Calculated properties

amorphous InGaZnO4 (a-InGaZnO4), Zn atom (bonded to 4 O; 3.75 Å from the defect) at an O vacancy holding one H (charge -1; as H on metal; the missing O was bonded to 2 Ga and 1 Zn; nearest metals Ga at 1.5 Å, Ga at 1.5 Å, Zn at 2.0 Å, Zn at 3.8 Å and In at 3.8 Å); LAK on r2SCAN geometries (remark: such values missed their lab check; a learned potential made the glass; metals trap two of the electrons, and in HSE06 such forms are almost never as stable as charge +1); zinc-67 quadrupolar coupling C_Q 26.6 MHz